When ZrHf2Se3Te3 (space group No. 8) is calculated with PBE+D3(BJ), the electronic DOS in a window of about ±0.2 eV centered on the Fermi energy is 0.215 states/eV per atom. When a (111)-oriented vacancy-ordered double perovskite WRb2Cl6 surface (space group No. 225) (22.7 Å film) is calculated with PBE, the electronic DOS in a window of about ±0.2 eV centered on the Fermi energy is 1.210 states/eV per atom. When the (110) surface of PtNiAl2 (space group Pmmm) (8.5 Å film) is calculated with PBE (remark: doubtful), the electronic DOS in a window of about ±0.2 eV centered on the Fermi energy is 0.504 states/eV per atom. We ran PBEsol on a (110) surface slab of FeNi (about 9 Å thick ({100} on the underlying cubic axes), with Cu for the outermost Fe) and found that its electronic DOS in a window of about ±0.2 eV centered on the Fermi energy is 0.836 states/eV per atom, its spin polarization near the Fermi level is -53.27 % and its largest on-site spin moment is 2.661 μB. We ran PBE+D3(BJ) on HfSTe (space group No. 156) and found that its electronic DOS in a window of about ±0.2 eV centered on the Fermi energy is 0.224 states/eV per atom and its mean carrier speed at the Fermi energy is 3.874 10⁵ m/s. When a (001)-oriented Mo2W surface (space group No. 69) (13.3 Å film) is calculated with LDA, the electronic DOS in a window of about ±0.2 eV centered on the Fermi energy is 0.757 states/eV per atom. When the (110) surface of TiVMnFe (space group P4mm) (4.1 Å film) is calculated with PBEsol (remark: doubtful), the electronic DOS in a window of about ±0.2 eV centered on the Fermi energy is 1.340 states/eV per atom. We ran LDA (VWN) on a (001)-oriented cubic ScN surface (11.3 Å film) and found that its electronic DOS in a window of about ±0.2 eV centered on the Fermi energy is 0.015 states/eV per atom.